Computed values

When diffusion of the interstitial C along the coincidence interface of Al3Sc(111) with Ti(0001) (1:4 lattice match, 0° rotation, strains of -1.6% and -1.6% in Ti) is calculated with RPBE (remark: the same calculation in r2SCAN missed its lab check; an idealized interface; the defect probably lies lower away from the interface), the migration barrier (along [10-1]) is 1.13 eV, the migration barrier (along [-12-1]) is 1.13 eV, the migration barrier in the easiest direction minus the bulk's is -0.62 eV and the migration barrier in the easiest direction minus the bulk's, plus the segregation energy is -1.91 eV.

When a Ga atom (bonded to 4 O; to 5 O without the defect; 2.43 Å from the defect) at an O vacancy (charge +2; the missing O was bonded to 3 Ga; nearest metals Ga at 1.7 Å, Ga at 2.4 Å, Ga at 2.7 Å, Ga at 2.9 Å and Ga at 3.2 Å) in amorphous gallium zinc oxide with an atomic Ga:Zn ratio of 5:1 is calculated with DFT (r2SCAN) (remark: such values missed their lab check; a learned potential made the glass), the quadrupole coupling C_Q of ⁷¹Ga is 21.5 MHz and the field-gradient asymmetry η is 0.40.

We ran DFT (r2SCAN) on cleavage through a sheet of As on Si sites in the (111) plane of CoSi2 (Fm-3m) (fluorite-type structure, 2.05 As per nm² or 1 per 4 primitive cells of the plane, neutral cell, cut between atomic planes 1.53 Å apart, with Si outermost on both sides) and found that its traction (at a rigid opening of 0.25 Å) is 24.9 GPa, its traction (at a rigid opening of 0.4 Å) is 27.4 GPa, its traction (at a rigid opening of 0.45 Å) is 27.4 GPa, its traction (at a rigid opening of 0.65 Å) is 24.8 GPa, its traction (at a rigid opening of 0.9 Å) is 19.2 GPa and its traction (at a rigid opening of 1.4 Å) is 6.74 GPa.

We ran r2SCAN+rVV10 on the etch step HCl(g) → Cl (on 1 Ga) + H (on 1 As) (HCl splitting its H-Cl bond, starting over Ga and As) on bare (110)-oriented GaAs substrate (simulation cell of 1.35 nm²) (remark: for a side route, as the step probably has no barrier; charges from the smooth valence density) and found that its total Bader charge of the atoms that came from the gas (at the transition state) is -0.30 e.

When an O atom (bonded to 2 Ga and 1 Zn; 3.94 Å from the defect) at interstitial H (charge +1; as a hydroxyl; nearest metals Ga at 2.3 Å, Zn at 2.6 Å, Zn at 2.6 Å, Ga at 3.1 Å and Zn at 3.1 Å) in amorphous gallium zinc oxide with an atomic Ga:Zn ratio of 2:1 is calculated with LAK on r2SCAN geometries (remark: such values missed their lab check; a learned potential made the glass), the quadrupole coupling C_Q of ¹⁷O is -4.13 MHz.

When the aqueous cleavage of the Si-B bond of SiF3-BH3⁻ (a cluster model of boron-doped silicon) by HF (3 further explicit waters, etchant at 1 mol/L, associative path) is calculated with LC-ωPBE-D3(BJ)/SMD//B3LYP-D4 (remark: this method missed its lab check), the Gibbs energy of the reactant complex relative to the separated reactants (25 °C) is 35.1 kJ/mol, the Gibbs energy of the first intermediate relative to the separated reactants (adduct, 25 °C) is 80.9 kJ/mol, the Gibbs energy of the second transition state relative to the separated reactants (H transfer, 25 °C) is 118.8 kJ/mol, the Gibbs energy of the second intermediate relative to the separated reactants (adduct, 25 °C) is -7.1 kJ/mol, the Gibbs energy of the third transition state relative to the separated reactants (Si-B breaks, 25 °C) is 27.6 kJ/mol and the Gibbs energy of the product complex relative to the separated reactants (25 °C) is -41.0 kJ/mol.

When an O atom (bonded to 1 In and 3 Zn; 2.90 Å from the defect) at an O vacancy (charge +2; the missing O was bonded to 1 In and 3 Zn; nearest metals Zn at 2.5 Å, In at 2.8 Å, Zn at 2.9 Å, Zn at 3.0 Å and Zn at 3.1 Å) in amorphous indium zinc oxide with an atomic In:Zn ratio of 1:2 is calculated with DFT (r2SCAN) (remark: such values missed their lab check; a learned potential made the glass; the sign means little, as η is near 1), the quadrupole coupling C_Q of ¹⁷O is -2.64 MHz and the field-gradient asymmetry η is 0.98.

We ran HSE06-D3//r2SCAN+rVV10 on MoO2Cl2 adsorbed on fluorinated rutile GeO2(110), with 5.6 terminal F and 5.6 bridging F per nm² (coverage 0.93 per nm², reacted: MoO2FCl2 (with F from the surface, on Ge)) (remark: not checked against measurements; depends on the slab's thickness; other products may be lower) and found that its reactive adsorption energy from the gas (negative if exothermic) is -0.63 eV.

We ran RPA@PBEsol//r2SCAN+rVV10 on the reaction HCl(g) → HCl(surface, split or whole) on Ge(110), with one H on each top Ge atom, after adsorbing 2.2 HCl per nm² (1.36 nm² cell) (remark: r2SCAN+rVV10 missed its lab check on metals; a rebuilt layer, which a real surface needn't reach) and found that its mean reaction energy (from zero up to this coverage) is -0.18 eV.

We ran PBE0-D3(BJ) on r2SCAN+rVV10 geometries on the reaction Ti-O + NH3 → Ti-NH2 + H-O of one molecule with one Ti-O bond in amorphous TiSi2O6 (at one 1.82 Å bond picked for a low transition state, with the attacked Ti bonded to 4 O, and the leaving O to 2 Ti at an angle of 131° to the bond) (remark: a learned potential made the glass) and found that its computed gap of the cell at Γ (before the molecule comes) is 5.93 eV, its computed gap of the cell at Γ (with the molecule beside it, before it reacts) is 5.76 eV and its computed gap of the cell at Γ (in the product) is 5.59 eV.

When a S-on-Zn antisite defect (SZn) in zinc-blende ZnS (F-43m, no. 216) (total magnetization (μB): 1 for q = +1, 0 for q = 0) is calculated with DD-r2SCAN, the transition level above valence band (+1/0) is 0.90 eV and the transition level below conduction band (+1/0) is 3.04 eV.

When the gas-phase ligand exchange AlF3 + Al(N(CH3)2)3 → Al(N(CH3)2)F2 + Al(N(CH3)2)2F is calculated with PW6B95-D3(BJ)//ωB97X-D3(BJ) (remark: not checked against measurements), the reaction enthalpy at 298 K is -25.5 kJ/mol.